Calculated properties

Lu<sub>3</sub>AlTe<sub>6</sub> (space group R-3, #148) was studied in SG4, where its energy of formation equals -1.00 eV per atom.

Ni13CoIr2 (space group P4/mmm) was studied in MACE-MPA-0 (machine-learned potential), where its energy of formation equals 0.12 eV per atom.

MnIrZn<sub>4</sub> (space group C2/m, #12) was studied in PBEsol, where its energy of formation equals -0.11 eV per atom.

Within LDA, CoNiCu (space group I4mm, #107) (remark: doubtful: it includes the strain energy of another functional's geometry) is found to have an energy of formation of 0.08 eV per atom.